Calculated properties

1. NbS4Ta (space group #109): PBEsol+DMFT largest lasting moment of a d shell in the paramagnet 0.227 μB, largest instantaneous moment of a d shell 1.697 μB, mass enhancement of the quasiparticles 1.108
2. PbCdSnS3 (space group P3m1), (11-20) surface, 4.0 Å film: r2SCAN+rVV10 calculated smallest direct gap 2.302 eV
3. GaOSc3 (space group #221), neutral Ga(Sc) defect, periodic cell with 40 atoms: HSE06 density of states within about 0.4 eV of the Fermi level 0.499 states/eV per atom
4. CsBr3 (space group Pnma), (010) surface, 13.1 Å film: HISS+SOC calculated band gap 3.7 eV